DFT results

At the r2SCAN+rVV10 level, Mg$_{2}$Ni$_{3}$In (P6$_{3}$/mmc, no. 194) (remark: doubtful: it includes the strain energy of another functional's geometry) shows a ΔE$_{f}$ of -0.1 eV atom⁻¹. According to r2SCAN, Sr2PdGa10 (I4/mmm) has a ΔE$_{f}$ of -0.5 eV atom⁻¹.